First-principles data

RbBr(110) [Fm-3m] with a MoS2(0001) [P6_3/mmc] overlayer
functional: r2SCAN+rVV10
work of separation W_sep: 0.221 J m-2
shortest distance across the interface: 3.37 angstrom
interface dipole: 0.309 eV

P63mc GaN(11-20) on Pmc21 AlInN2(100) [wurtzite (11-20)], fit 3
functional: r2SCAN+rVV10
work of separation W_sep: 4.11 J m-2
shortest distance across the interface: 1.92 angstrom
interface dipole: -0.0393 eV

RbN3(001) [I4/mcm] with a SrTiO3(100) [Pm-3m] overlayer
functional: r2SCAN+rVV10
work of separation W_sep: 0.688 J m-2
shortest distance across the interface: 2.20 angstrom
interface dipole: 3.30 eV

Li2Te(111) [Fm-3m] with a PtSb(10-10) [P6_3/mmc] overlayer, lattice match 2
functional: r2SCAN+rVV10
remark: this method failed a lab check: work of separation
work of separation W_sep: 0.434 J m-2

Fm-3m Au(111) on R-3m Y2C(0001)
functional: r2SCAN+rVV10
work of separation W_sep: 3.61 J m-2
shortest distance across the interface: 2.91 angstrom
junction contact potential: 1.16 eV

SiGe(110) [F-43m] with a Si3N4(10-10) [P31c] overlayer
functional: r2SCAN+rVV10
work of separation W_sep: 2.58 J m-2
shortest distance across the interface: 1.77 angstrom
interface dipole: 1.12 eV

BeS(111)B [F-43m] with a Zn(0001) [P6_3/mmc] overlayer
functional: r2SCAN+rVV10
remark: this method failed a lab check: work of separation
work of separation W_sep: 0.770 J m-2

ZnSnF6(11-20) [R-3] with a LiNbO3(11-20) [R3c] overlayer
functional: r2SCAN+rVV10
work of separation W_sep: 0.981 J m-2
shortest distance across the interface: 1.90 angstrom
interface dipole: -1.34 eV

MgPSe3(0001) [R-3] with a ThIr5(0001) [P6/mmm] overlayer
functional: r2SCAN+rVV10
remark: this method failed a lab check: work of separation
work of separation W_sep: 2.00 J m-2

Fm-3m Ar(110) on I4/mmm RbAgO(100), fit 4
functional: r2SCAN+rVV10
work of separation W_sep: 0.121 J m-2
shortest distance across the interface: 3.46 angstrom
interface dipole: -0.00617 eV

SrCN2(01-12) [R-3m] with a ZnF2(100) [P4_2/mnm] overlayer
functional: r2SCAN+rVV10
work of separation W_sep: 0.692 J m-2
shortest distance across the interface: 1.95 angstrom
interface dipole: 0.959 eV

Pt(001) deposited on CaF2(110) (fluorite structure)
functional: r2SCAN+rVV10
remark: this method failed a lab check: a work of adhesion's change between two substrates
work of separation W_sep: 0.640 J m-2
adhesion work (no more than twice the surface energy of the metal): 0.639 J m-2
angle of contact: 138 deg

TmTl(111) [Pm-3m] with a Rh(111) [Fm-3m] overlayer
functional: r2SCAN+rVV10
work of separation W_sep: 3.95 J m-2
shortest distance across the interface: 2.57 angstrom
junction contact potential: 2.21 eV

P-3m1 MgCl2(0001) on P-3m1 BaMg2Sb2(0001)
functional: r2SCAN+rVV10
work of separation W_sep: 0.177 J m-2
shortest distance across the interface: 3.29 angstrom
interface dipole: -0.495 eV

RbLaSe2(10-14) [R-3m] with a BaHfN2(001) [P4/nmm] overlayer
functional: r2SCAN+rVV10
work of separation W_sep: 0.491 J m-2
shortest distance across the interface: 2.43 angstrom
interface dipole: -1.51 eV

SrTiO3(110) [Pm-3m] with a GdScO3(100) [Pnma] overlayer
functional: r2SCAN+rVV10
work of separation W_sep: 2.88 J m-2
shortest distance across the interface: 1.98 angstrom
interface dipole: -0.270 eV

SrZnF4(001) [I4_1/a] with an AgCl(100) [Fm-3m] overlayer
functional: r2SCAN+rVV10
work of separation W_sep: 0.647 J m-2
shortest distance across the interface: 2.41 angstrom
interface dipole: -0.0802 eV

TaB2(10-11) [P6/mmm] with a Cu3Al(021) [Pmmn] overlayer
functional: r2SCAN+rVV10
work of separation W_sep: 3.00 J m-2
shortest distance across the interface: 2.13 angstrom
junction contact potential: 0.378 eV

R-3c LaCuO3(01-12) on Pnma MoO3(100)
functional: r2SCAN+rVV10
remark: this method failed a lab check: work of separation
work of separation W_sep: 1.02 J m-2

BeS(110) [F-43m] with an IrO2(110) [P4_2/mnm] overlayer
functional: r2SCAN+rVV10
remark: this method failed a lab check: work of separation
work of separation W_sep: 1.07 J m-2

I4/mmm In(110) on I4/mmm La2O2Te(103)
functional: r2SCAN+rVV10
remark: this method failed a lab check: work of separation
work of separation W_sep: 0.632 J m-2

Ga2O3(100) [C2/m] with a LaOBr(001) [P4/nmm] overlayer
functional: r2SCAN+rVV10
work of separation W_sep: 0.307 J m-2
shortest distance across the interface: 3.00 angstrom
interface dipole: -0.353 eV

F-43m BeTe(110) on C2/m Ga2O3(100)
functional: r2SCAN+rVV10
work of separation W_sep: 0.478 J m-2
shortest distance across the interface: 1.59 angstrom
interface dipole: 0.934 eV

Sc2O3(100) [Ia-3] with a NaF(100) [Fm-3m] overlayer, lattice match 2
functional: r2SCAN+rVV10
work of separation W_sep: 0.927 J m-2
shortest distance across the interface: 2.06 angstrom
interface dipole: -0.959 eV

MoO2(10-1) [P2_1/c] with a Pd(111) [Fm-3m] overlayer, lattice match 2
functional: r2SCAN+rVV10
work of separation W_sep: 1.79 J m-2
shortest distance across the interface: 1.99 angstrom
junction contact potential: 0.491 eV

RbTbSe2(10-14) [R-3m] with a RbHoSe2(10-14) [R-3m] overlayer
functional: r2SCAN+rVV10
work of separation W_sep: 0.935 J m-2
shortest distance across the interface: 2.87 angstrom
interface dipole: 0.0545 eV

Pm-3m KMgF3(100) on F-43m AlP(110), fit 2
functional: r2SCAN+rVV10
work of separation W_sep: 0.665 J m-2
shortest distance across the interface: 1.77 angstrom
interface dipole: -2.20 eV

AlN(11-20) [P6_3mc] with a Mo2B(101) [I4/mcm] overlayer
functional: r2SCAN+rVV10
remark: this method failed a lab check: work of separation
work of separation W_sep: 2.43 J m-2

InGaO3(0001) [P6_3/mmc] with a CaO(100) [Fm-3m] overlayer, lattice match 2
functional: r2SCAN+rVV10
work of separation W_sep: 0.996 J m-2
shortest distance across the interface: 1.87 angstrom
interface dipole: -0.883 eV

Al5C3N(0001) [P6_3/mmc] with a BN(0001) [P6_3/mmc] overlayer
functional: r2SCAN+rVV10
work of separation W_sep: 0.380 J m-2
shortest distance across the interface: 3.39 angstrom
interface dipole: -0.312 eV

TeO3(01-12) [R-3c] with a ZnSb2O6(101) [P4_2/mnm] overlayer, lattice match 2
functional: r2SCAN+rVV10
work of separation W_sep: 2.27 J m-2
shortest distance across the interface: 1.92 angstrom
interface dipole: -1.12 eV

BN(0001) [P6_3/mmc] with an AuZn(110) [Pm-3m] overlayer, lattice match 2
functional: r2SCAN+rVV10
remark: this method failed a lab check: work of separation
work of separation W_sep: 0.443 J m-2